- 3C-carborundum, Cu_Si center, 3C polytype, charge +1, spin 1, about C3v symmetry, nucleus: C with 4 Si at 1.88 to 1.89 Å, 4.76 Å from the atom with the most spin, mean of 6 alike: HSE smallest-magnitude principal value of the ¹³C hyperfine tensor 3.35 MHz, ¹³C hyperfine tensor eigenvalue with the second-largest absolute value 3.40 MHz, largest-magnitude principal component of the carbon-13 HFC tensor 9.96 MHz, core-polarization correction to the ¹³C Fermi-contact hyperfine coupling -2.29 MHz
- C [Fd-3m], Cr on C's site, charge 0, spin 1, about Td symmetry, nucleus: C with 4 C at 1.54 to 1.55 Å, 4.38 Å from the atom with the most spin, mean of 12 alike: HSE smallest-magnitude principal value of the ¹³C hyperfine tensor 0.03 MHz, ¹³C hyperfine tensor eigenvalue with the second-largest absolute value 0.06 MHz, largest-magnitude principal component of the carbon-13 HFC tensor 0.71 MHz, core-polarization correction to the ¹³C Fermi-contact hyperfine coupling -0.01 MHz